{"formula": "ScInN2", "sg": "R-3m", "xc": "DFT-PBEsol", "mh* (harmonic average over directions) [mₑ]": 0.402}
{"formula": "CuGaSiO4", "sg": "Cc", "case": "+0.5% biaxial strain in the (001) plane", "xc": "DFT-r2SCAN", "remark": "doubtful", "mh* (harmonic average over directions) [mₑ]": 4.896}
{"formula": "SnGeSi4N8", "sg": "Pm", "xc": "revPBE", "mh* (harmonic average over directions) [mₑ]": 1.214}
{"formula": "Mg2CaHgSe4", "sg": "R3m", "xc": "DFT-PBE", "mh* (harmonic average over directions) [mₑ]": 0.499}
{"formula": "HfTiO4", "sg": "Pmmm", "xc": "DFT-PBE", "mh* (harmonic average over directions) [mₑ]": 2.337}
{"formula": "Zr3Si3N8", "sg": "R-3m", "case": "+1.5% uniaxial strain along [11-20]", "xc": "DFT-PBEsol", "remark": "doubtful", "mh* (harmonic average over directions) [mₑ]": 0.612}
{"formula": "AlSe", "case": "sheet", "xc": "DFT (LDA)", "mh* (harmonic average over directions) [mₑ]": 0.728}
{"formula": "Ruddlesden-Popper Sr2SnO4", "sg": "I4/mmm", "case": "+1% biaxial strain in the (001) plane, other dimensions held", "xc": "DFT-PBEsol", "mh* (harmonic average over directions) [mₑ]": 1.311, "E_strained − E_unstrained [meV/atom]": 2.122, "average in-plane normal stress (+ tensile, − compressive) [GPa]": 2.555}
{"formula": "PbTiO3", "sg": "Pm-3m", "case": "at 5 GPa", "xc": "LDA (VWN)", "mh* (harmonic average over directions) [mₑ]": 0.392}
{"formula": "InAlO3", "sg": "P6_3/mmc", "xc": "DFT-r2SCAN", "mh* (harmonic average over directions) [mₑ]": 1.484}
{"formula": "NaAgSe", "sg": "P4/nmm", "xc": "rev-vdW-DF2", "remark": "doubtful: the gap is so narrow that the bands may be inverted", "mh* (harmonic average over directions) [mₑ]": 0.151}
{"formula": "TiSiO4", "sg": "P-3m1", "xc": "DFT (LDA)", "remark": "doubtful", "mh* (harmonic average over directions) [mₑ]": 1.063}
{"formula": "LiSbS3", "sg": "R3c", "xc": "DFT-PBEsol", "mh* (harmonic average over directions) [mₑ]": 0.737}
{"formula": "ScCu3Se3", "sg": "R-3", "xc": "mBJ", "mh* (harmonic average over directions) [mₑ]": 0.440}
{"formula": "corundum-type Ga2O3", "case": "+1.5% biaxial strain in the (0001) plane", "xc": "optB88-vdW", "mh* (harmonic average over directions) [mₑ]": 1.522}
{"formula": "trigonal Mg3As2", "case": "+1% biaxial strain in the (10-10) plane", "xc": "DFT-PBEsol", "mh* (harmonic average over directions) [mₑ]": 0.164, "E_strained − E_unstrained [meV/atom]": 1.090, "average in-plane normal stress (+ tensile, − compressive) [GPa]": 0.843}
{"formula": "Si5GeN8", "sg": "Cc", "xc": "GFN1-xTB (tight binding)", "mh* (harmonic average over directions) [mₑ]": 2.429}
{"formula": "CdZnS2", "sg": "P3m1", "case": "+0.5% biaxial strain in the (0001) plane", "xc": "DFT (LDA)", "mh* (harmonic average over directions) [mₑ]": 0.390, "E_strained − E_unstrained [meV/atom]": 0.309, "average in-plane normal stress (+ tensile, − compressive) [GPa]": 0.617}
{"formula": "YSc3InN5", "sg": "Cmmm", "xc": "revPBE", "remark": "doubtful", "mh* (harmonic average over directions) [mₑ]": 0.351}
{"formula": "Ge4SSe2Te", "sg": "Pm", "case": "+1.5% uniaxial strain along [010]", "xc": "rev-vdW-DF2", "mh* (harmonic average over directions) [mₑ]": 0.301, "E_strained − E_unstrained [meV/atom]": 0.822, "σ_uniaxial (tensile > 0) [GPa]": 0.724}
{"formula": "La2AlLuO6", "sg": "Pm", "xc": "DFT-PBE", "remark": "doubtful", "mh* (harmonic average over directions) [mₑ]": 2.598}
{"formula": "Sn2GeSiO8", "sg": "C2/m", "xc": "LAK", "mh* (harmonic average over directions) [mₑ]": 1.443}
{"formula": "HfSnS3Se", "sg": "P3m1", "xc": "DFT-PBE", "mh* (harmonic average over directions) [mₑ]": 0.330}
{"formula": "orthorhombic LaYO3", "xc": "DFT-PBE", "remark": "doubtful", "mh* (harmonic average over directions) [mₑ]": 1.783}